DFT results

Crystal  Space group  System  Theory  Surface energy of the most stable (1 0 10) termination [J/m2]  (1 0 10) work function for the energetically most favorable termination [eV]
Sc<sub>4</sub>HfN<sub>4</sub>  R-3m  face: (1 0 10)  r2SCAN  1.41  2.36